monoclinic CsSc₁₀Te₁₂ (P2₁/m, No. 11) was studied in r²SCAN, where its mean atomic volume equals 30.3 A^3/atom.
the orthorhombic Gd₃HfO₅N(1 1 0) surface (Cmc2₁, No. 36) was studied in r²SCAN, where its surface formation energy equals 1.11 J m-2.
Within r2SCAN+rVV10, from the Fermi surface, monoclinic Ta₃₂Se₅S₈ (C2/m, No. 12) is found to have a directionally averaged Drude plasma energy of 2.29 eV.
Within a learned potential (on structures that it relaxed and DFT didn't), Cs2Li2CoO4 (P-1) (ion: Li, by: vacancy, directions: 1) is found to have a diffusion barrier of lithium vacancies along the easiest route, computed with a machine-learning force field (MLFF) of 0.67 eV.